Simulation summary

Calculations on Ag1 Cl6 Cs2 V1 (C2/m) with r2SCAN+U+rVV10 yield an electron band mass of 29.00 m_e.
With r²SCAN, we obtain for Ba2 O6 Po1 Ti1 (Fm-3m) an electron band mass of 2.10 m_e.
With r2SCAN+rVV10, we obtain for Eu3SnI8 (R-3m) an electron band mass of 0.45 m_e.
With r2SCAN+rVV10, we obtain for Au1 Cs2 Nb1 S4 (Fddd) an electron band mass of 2.00 m_e.
Calculations on Hf6 O13 Rb2 (C2/m) with r²SCAN yield an electron band mass of 0.64 m_e.
Calculations on Cl4 Ir1 Na1 (C2/m) with r2SCAN+rVV10 yield an electron band mass of 1.50 m_e.
Experiment gives PbS (Fm-3m) an electron mass of 0.16 m_e (300 K, n-type, 1-17e17 cm-3, apparent Faraday mass assuming spherical energy surfaces, Faraday rotation). With r2SCAN+rVV10, we obtain for lead(II) sulfide (P6₃/mmc) an electron band mass of 0.21 m_e.
With r2SCAN+rVV10, we obtain for molybdenum difluoride dioxide (Pmc2₁) an electron band mass of 1.30 m_e.
With r²SCAN, we obtain for H6 Li4 Mn1 (Im-3m) an electron band mass of 7.10 m_e.
With r²SCAN, we obtain for Cr1 Na1 S1 Se1 (R3m) an electron band mass of 0.65 m_e.
Calculations on barium orthogermanate (P2₁/c) with r²SCAN yield an electron band mass of 0.46 m_e.
With r²SCAN, we obtain for As1 Cu1 Na2 (Cmcm) an electron band mass of 0.30 m_e.